Computed values

- rhombohedral CsCuF₆ (space group R3̄): HSE06 calculated least direct gap 2.93 eV
- GdCu2BSe4 (space group P3121): r²SCAN+rVV10 (remark: the magnetic order is undecided) magnetic moment 0.00 μB per atom